Formula, Case, Theory, Remark, Interatomic Rh-F distance in the activated complex (bond made by the reaction) [angstrom], Rh-F separation at the saddle point (bond broken in the reaction) [angstrom], Lower-bound estimate of the imaginary harmonic frequency at the transition state [cm-1]
Rh(111) with a terrace F coverage of 9.1 nm⁻², "etch step *RhF3 + *F → RhF4(g) (the Rh is an adatom, and takes F from the terrace), 0.99 nm² cell", r2SCAN+rVV10, r2SCAN+rVV10's magnetism here may be an artefact, 2.89, 2.35, 31